With DFT (LDA), we obtain for a sheet of BiSbGa2Te6 (biaxial strain ε_∥ = +3%) an electron effective mass of 0.21 electron masses.
Calculations on Y3AlO6 [R3] with DFT-r2SCAN yield an electron effective mass of 0.62 electron masses.
With mBJ, we obtain for SnGe3Si2N8 [Pm] an electron effective mass of 0.36 electron masses.
With revPBE, we obtain for monoclinic ZrO2 (+1.6% (010) biaxial strain) (remark: doubtful) an electron effective mass of 2.98 electron masses.
With DFT (LDA), we obtain for Cs2CuScCl6 [P-3m1] an electron effective mass of 1.48 electron masses.
With DFT-PBEsol, we obtain for Ba2PbGeF12 [C2/m] (uniaxial [010] strain of -4.5%) an electron effective mass of 1.21 electron masses.
With DFT-PBEsol, we obtain for low quartz (SiO2) (+1.2% (0001) biaxial strain) an electron effective mass of 0.50 electron masses. In the lab, SiO2 (amorphous) shows an electron mass of 0.5 m_e (film, tunnelling effective mass, thermally grown thin oxide, Fowler-Nordheim tunnelling).
With DFT-PBE, we obtain for Sn4Ge2HfSiO16 [Fmmm] an electron effective mass of 0.22 electron masses.